Simulation summary

At the HSE06 (partly with r²SCAN force constants) + 3- and 4-phonon and isotope scattering level, monoclinic Ga2O3 (remark: not checked against measurements) shows an average phonon scattering rate at 1.5 THz and 300 K of 49 ns⁻¹, an average phonon scattering rate at 2 THz and 300 K of 83 ns⁻¹, an average phonon scattering rate at 3 THz and 300 K of 170 ns⁻¹, an average phonon scattering rate at 4 THz and 300 K of 280 ns⁻¹ and an average phonon scattering rate at 6 THz and 300 K of 380 ns⁻¹.